Crystal  Space group  System  Functional  Remark  Result
corundum (Al2O3)  -  Fe(i)  DD-RSH-CAM  a lower state may be missing; less sure for a partly filled d or f shell; the host's gap may be too wide; this method missed its lab check  ε(3+/2+) − Ev 3.25 eV; Ec − ε(3+/2+) 6.73 eV; ε(2+/+) − Ev 6.73 eV; Ec − ε(2+/+) 3.25 eV; ε(+/-) − Ev 8.91 eV; Ec − ε(+/-) 1.07 eV
α-cristobalite SiO2(101) with 4.9 single silanols per nm²  -  O atom (in a molecule with no bond to the surface; bonded to C; accepting 2 H bonds from O) of intact adsorbed benzaldehyde, coverage 0.61 per nm²  HSE06 ΔSCF on r2SCAN+rVV10 geometries  its lab check passed, but had no case like this  O 1s binding energy (referenced to the vacuum level of the adsorbate-free surface, calibrated to one measured line) 537.95 eV; O 1s core-level shift with respect to the substrate line 0.00 eV
wurtzite-structure Al0.83Sc0.17N with 8.33% of its cation sites occupied by Gd  -  zero stress, one Al36Sc8Gd4N48 special quasirandom structure (SQS)  LDA  -  ε⊥^S (static, E ⊥ c) 9.75; low-frequency dielectric constant for E ∥ c, clamped cell 12.77
solid In(C14H26N3)(Me)2 (C14H26N3 has SMILES CC(C)(C)NCc1ccc(CNC(C)(C)C)[n-]1)  -  molecular solid, P-1, 2 f.u. per primitive cell, assumed isostructural with the aluminum analogue  rev-vdW-DF2  the real compound may be bridged, and far less volatile  mass density 1.392 g cm⁻³
tetragonal (P42/nmc) Hf0.5Zr0.5O2 with Ta on 3.12% of the cation sites and N on 1.56% of the anion sites  -  stress-free, one quasi-random Zr16Hf15TaO63N cell  LDA  not checked against measurements  average high-frequency dielectric constant ε∞ 5.50
4H-SiC  P63mc  In(Si), Si(h) site, total magnetization 1 μ_B (q = 0) and 0 μ_B (q = -1)  HISS  -  mass-weighted lattice relaxation ΔQ between the 0 and -1 charge states 0.91 amu^½ Å; ΔR_max between charge states 0 and -1 0.07 Å
the gas-phase ion-pair formation e⁻ + TaH2F2 → TaHF2⁺ + H⁻ + e⁻  -  -  B2GP-PLYP-D3(BJ)//ωB97X-D3(BJ)  not checked against measurements  minimum energy thermochemically required for the reaction at 0 K 10.59 eV
two-atom system of uncharged Li and Pb in free space  -  lowest-lying state found, central collision (b = 0), energy in the centre-of-mass frame  scalar-relativistic MP2  not checked against measurements  r_min(E = 300 eV) 0.567 Å; r_min(E = 1000 eV) 0.3669 Å; r_min(E = 3000 eV) 0.2283 Å
gas-phase reaction AuBr → Au + Br  -  -  PBE0-D3(BJ)  not checked against measurements  bond dissociation enthalpy (BDE) at 298 K 253.7 kJ/mol; entropy of reaction at 298 K and 1 bar 93 J/(mol K)
gas-phase dissociation GaCl2(NMe3) → GaCl2 + NMe3  -  -  r2SCAN-D4//ωB97X-D3(BJ)  not checked against measurements  D_0 1.24 eV
HfN  Fm-3m  dissolved W, rich limits set by the pure elements or spontaneous vacancies, ignoring other compounds  r2SCAN  this method missed its lab check  activation energy for Hf-vacancy-mediated diffusion at equilibrium under Hf-rich conditions, referenced to the most stable site 4.96 eV; equilibrium activation energy Q for diffusion via Hf vacancies in the N-rich limit, measured from its lowest-energy site 4.07 eV
two-atom system of uncharged S and Cr in free space  -  screened-to-unscreened ratio of the internuclear potential, for the lowest state found  scalar-relativistic r2SCAN  not checked against measurements  screening function Φ(R = 1.8 Å) -0.000777; screening function Φ(R = 2 Å) -0.00120
Ru monomer on a monolayer of Pt strained pseudomorphically to Ir(111)  -  -  r2SCAN+rVV10  the added element's arrangement is assumed  nearest-neighbour distance to Pt at the saddle point for the most facile hop 2.48 Å; transition-state height above the clean surface's topmost atom, for the lowest-barrier hop 1.99 Å; q_Bader at the saddle point of the easiest hop 0.50 e; adatom local spin magnetic moment, magnitude, by Hirshfeld analysis at the saddle of the minimum-barrier hop 2.92 μB
the gas-phase dissociative electron attachment e⁻ + CrOCl → CrCl + O⁻  -  -  B2GP-PLYP-D3(BJ)//ωB97X-D3(BJ)  not checked against measurements; spin-contaminated  minimum energy thermochemically required for the reaction at 0 K 3.18 eV
two-atom system of uncharged He and Mg in free space  -  lowest electronic state found, relative to the separated-atom limit  scalar-relativistic r2SCAN  not checked against measurements  interaction potential at an internuclear distance of 1.2 Å 5.054 eV; interaction potential at an internuclear distance of 1.3 Å 3.602 eV; interaction potential at an internuclear distance of 1.4 Å 2.659 eV; interaction potential at an internuclear distance of 1.5 Å 2.030 eV; interaction potential at an internuclear distance of 1.6 Å 1.596 eV; interaction potential at an internuclear distance of 1.8 Å 1.049 eV
an isolated pair of neutral As and Xe atoms  -  lowest electronic state found, relative to the separate atoms  scalar-relativistic ωB97M-V  not checked against measurements  interaction potential at an internuclear distance of 1.3 Å 68.66 eV; interaction potential at an internuclear distance of 1.4 Å 47.74 eV; interaction potential at an internuclear distance of 1.5 Å 33.17 eV; interaction potential at an internuclear distance of 1.6 Å 23.02 eV; interaction potential at an internuclear distance of 1.8 Å 11.10 eV; interaction potential at an internuclear distance of 2 Å 5.492 eV